GAM run on cubic Mn2CoAl (F-43m), hafnium replacing manganese (Hf_{Mn}) (next to 4 Co and 4 Mn), sublattice concentration 1/16 finished: total spin moment per cell = 61 μ_B, largest on-site spin moment = 3.649 μ_B